At the r2SCAN meta-GGA level, Ag2Co(SO4)F3 (P1, no. 1) shows a density of 5.03 g/cm³, an energy above competing phases of 36 meV/atom and a cohesive energy of 3.85 eV/atom.
According to r2SCAN+rVV10, SnMo2O5 (P21/c, no. 14) has a density of 6.25 g/cm³, an energy above competing phases of 19 meV/atom, a cohesive energy of 5.68 eV/atom and a states at Fermi level of 0.13 per eV per atom.
According to r2SCAN+U, AgCuRhTiO4 (P21/c) has a density of 6.68 g/cm³, an energy above competing phases of 83 meV/atom and a states at Fermi level of 0.09 per eV per atom.
According to r2SCAN meta-GGA, Ta3Mo3C (P21/m, no. 11) has a density of 13.11 g/cm³ and an energy above competing phases of 82 meV/atom.